Simulation summary

the reaction Ti(N(CH3)2)2(NH3)* → Ti(N(CH3)2)2(NH2)* + H* on N/Ti-terminated TiN(100) was studied in rev-vdW-DF2 (remark: the barrier may be too low, as DFT didn't follow the whole path), where its N-H distance in the transition state (breaking bond) equals 1.35 Å, its magnitude of the transition state's imaginary frequency (rigid slab) equals 1140 cm-1, its net Bader charge on the adsorbate in the transition state equals -0.14 e and its zero-point correction to the forward barrier equals -0.16 eV.
MoO(NH2)*-to-Mo(NH)(OH)* conversion on Mo/N-terminated beta-Mo2N(001) was studied in rev-vdW-DF2 (remark: a much lower path may exist), where its N-H distance in the transition state (breaking bond) equals 1.40 Å, its H-O distance in the transition state (forming bond) equals 1.15 Å, its magnitude of the transition state's imaginary frequency (rigid slab) equals 1116 cm-1, its net Bader charge on the adsorbate in the transition state equals -0.69 e and its zero-point correction to the forward barrier equals -0.15 eV.
the reaction Ta(N(CH3)2)3(NH2)* → Ta(HN(CH3)2)(N(CH3)2)2(NH)* on N-terminated ε-TaN(10-11) was studied in rev-vdW-DF2, where its N-H distance in the transition state (breaking bond) equals 1.35 Å, its N-H distance in the transition state (forming bond) equals 1.37 Å, its magnitude of the transition state's imaginary frequency (rigid slab) equals 1525 cm-1, its net Bader charge on the adsorbate in the transition state equals -0.24 e and its zero-point correction to the forward barrier equals -0.16 eV.
Within rev-vdW-DF2, CH2NH2* → CH2NH* + H* on Ru(10-15) is found to have a N-H distance in the transition state (breaking bond) of 1.51 Å, a magnitude of the transition state's imaginary frequency (rigid slab) of 1133 cm-1, a net Bader charge on the adsorbate in the transition state of -0.35 e and a zero-point correction to the forward barrier of -0.26 eV.
NH3* dissociation to NH2* + H* on (CH3)3CN/Mo(110) with 1.7 (CH3)3CN species/nm² (periodic surface cell of 1.75 square nanometres) was studied in rev-vdW-DF2, where its N-H distance in the transition state (breaking bond) equals 1.33 Å, its magnitude of the transition state's imaginary frequency (rigid slab) equals 1292 cm-1, its net Bader charge on the adsorbate in the transition state equals -0.33 e and its zero-point correction to the forward barrier equals -0.18 eV.